With transition-state theory on rev-vdW-DF2//r2SCAN+rVV10, we obtain for the reaction HfCp2Me2 → C12H15Hf* + H* (by C-H scission; HfCp2Me2 = bis(cyclopentadienyl)dimethylhafnium) at a full inhibitor layer of bis(dimethylamino)dimethylsilane (bound by SiMe2(NMe2)2 → SiC6H17N2* + ½ H2; 1.9 per nm²), less one molecule per cell, on bare (0001) face of ruthenium (1.57 nm² surface unit cell, gas-phase pressure of 10 Pa) (remark: not checked against measurements; with estimated vibrations) an Arrhenius activation energy at 250 °C, relative to the adsorbed state of 0.54 eV, a log10 of the first-order rate constant for reaction of the adsorbed species, in s⁻¹, at 250 °C of 7.9, a log10(k_−1/s⁻¹) for the reverse step at 250 °C of 4.7 and a log10 of the reactive uptake coefficient at 250 °C of 0.0. Calculations on the reaction [C4H9S]* + Hf(NMe2)4 → NMe2* + [C4H9S]Hf(NMe2)3 (Hf(NMe2)4 = tetrakis(dimethylamido)hafnium) at a full inhibitor layer of butanethiol (bound by BuSH → C4H9S* + H*; 3.6 per nm²) on bare CoSi2(111), ending in a Si-Co-Si trilayer (1.10 nm² cell) with rev-vdW-DF2//r2SCAN+rVV10 (remark: not checked against measurements; a higher saddle may lie on the way; from a constrained structure, not a true saddle; the true top may be higher) yield a ΔETS (vs. separated reactants) of 2.87 eV and an ETS − EIS, with the adsorbed state as initial state (IS) of 3.60 eV. Calculations on the reaction MoOCl3* + H2 → MoHCl3(OH)* on disordered RuO2 layer on Ru(0001), with 3.8 OH per nm² (a model of ruthenium's native oxide), carrying the product of O-H* + MoOCl4 → O-MoOCl3* + HCl (1.57 nm² surface unit cell, gas-phase pressure of 10 Pa) with transition-state theory on rev-vdW-DF2//r2SCAN+rVV10 (remark: not checked against measurements; its electronic state is in doubt; one patch of a glass that a learned potential made; the product can fall back, so it assumes a further step that takes 1 s; with estimated vibrations) yield a log10(r_net / s⁻¹) per site at 150 °C, competing reactions neglected of -17.0, a log10(r_net / s⁻¹) per site at 250 °C, competing reactions neglected of -16.0, a log10(r_net / s⁻¹) per site at 350 °C, competing reactions neglected of -15.4 and a log10(r_net / s⁻¹) per site at 450 °C, competing reactions neglected of -14.9. Calculations on the reaction Ru(EtCp)2 → C14H17Ru* + H* (by C-H scission; Ru(EtCp)2 = bis(ethylcyclopentadienyl)ruthenium) at a full inhibitor layer of p-toluidine (bound by toluidine → C7H8N* + ½ H2; 4.0 per nm²) on bare (111) face of copper (supercell area of 1.48 nm²) with r2SCAN+rVV10 (remark: not checked against measurements) yield a ΔETS (vs. separated reactants) of 2.07 eV, an ETS − EIS, with the adsorbed state as initial state (IS) of 2.70 eV, an inhibitor-induced shift in transition-state energy (inhibited minus uninhibited surface, each at its best site) of 2.11 eV and a reaction energy from the separated reactants to the adsorbed products of 1.31 eV.